First-principles data

Calculations on the reaction [C2H5O]* + Hf(NMe2)4 → NMe2* + [C2H5O]Hf(NMe2)3 (Hf(NMe2)4 = tetrakis(dimethylamido)hafnium) at a full inhibitor layer of ethanol (bound by EtOH → C2H5O* + ½ H2; 6.7 per nm²) on clean tungsten (110) surface (1.48 nm² cell, gas at 10 Pa) with transition-state theory on rev-vdW-DF2//r²SCAN+rVV10 (remark: not checked against measurements; an inhibitor lifts off the surface, over an unknown barrier; an unconfirmed saddle; the separated products may be too high; with estimated vibrations) yield a log10 of the net turnover frequency in s⁻¹ at 150 °C, neglecting competing reactions of -30.0, a log10 of the net turnover frequency in s⁻¹ at 250 °C, neglecting competing reactions of -25.6 and a log10 of the net turnover frequency in s⁻¹ at 350 °C, neglecting competing reactions of -22.5. Calculations on an O atom (neighbours Ga at 1.84 Å (which has 4 O), Ga at 1.90 Å (5 O), Ga at 1.91 Å (3 O); 2.96 Å from the defect) at an O vacancy (charge 0; the missing O was bonded to 1 In and 2 Ga; nearest metals Ga at 1.3 Å, Ga at 1.7 Å, In at 2.5 Å, Ga at 3.1 Å and Ga at 3.4 Å) in amorphous mixed oxide of indium, gallium and zinc in the atomic proportions 1:4:1 with LAK on r²SCAN geometries (remark: such values missed their lab check; a learned potential made the glass; the sign means little, as η is near 1) yield an electric quadrupole coupling constant C_Q of the O-17 nucleus of 5.01 MHz and an asymmetry ηQ of the quadrupole coupling tensor of 0.91.